{"compound": "titanium monosilicide", "space_group": "Pnma, orthorhombic", "system": "Ti excess of 0.2 at.%", "method": "PBEsol + transition-state theory with r2SCAN vibrations", "remark": "the same calculation in r2SCAN missed its lab check on diffusion in compounds; leaves out a mechanism that could be faster; a lower path may exist", "Arrhenius activation energy at 300 °C of the net-transport (not tracer) diffusivity of Ti (along a) [eV]": 2.93, "log10 of the net-transport (not tracer) diffusivity of Ti in cm²/s at 100 °C (along a)": -43.9, "log10 of the net-transport (not tracer) diffusivity of Ti in cm²/s at 300 °C (along a)": -30.0, "log10 of the net-transport (not tracer) diffusivity of Ti in cm²/s at 400 °C (along a)": -26.2}
{"compound": "titanium trialuminide", "space_group": "I4/mmm, tetragonal", "system": "tetragonal D0_22, Al excess of 0.2 at.%", "method": "r2SCAN + transition-state theory with r2SCAN vibrations", "remark": "this method missed its lab check on diffusion in compounds", "Arrhenius activation energy at 300 °C of the net-transport (not tracer) diffusivity of Ti (in the basal plane) [eV]": 3.36, "log10 of the net-transport (not tracer) diffusivity of Ti in cm²/s at 100 °C (in the basal plane)": -47.5, "log10 of the net-transport (not tracer) diffusivity of Ti in cm²/s at 300 °C (in the basal plane)": -31.7, "log10 of the net-transport (not tracer) diffusivity of Ti in cm²/s at 400 °C (in the basal plane)": -27.3, "prefactor of the net-transport (not tracer) diffusivity of Ti (in the basal plane) [cm²/s]": 0.007, "activation volume of the net-transport (not tracer) diffusivity of Ti (in the basal plane) [atomic volumes]": 0.87}